{"compound": "an isolated pair of neutral Ag and Tl atoms", "system": "lowest electronic state found, head-on collision, by centre-of-mass energy", "method": "scalar-relativistic Hartree-Fock", "remark": "not checked against measurements; lacks spin-orbit coupling, which matters here", "distance of closest approach (at 1 eV) [Å]": 2.281, "distance of closest approach (at 3 eV) [Å]": 2.099, "distance of closest approach (at 10 eV) [Å]": 1.830, "distance of closest approach (at 30 eV) [Å]": 1.571, "distance of closest approach (at 100 eV) [Å]": 1.284}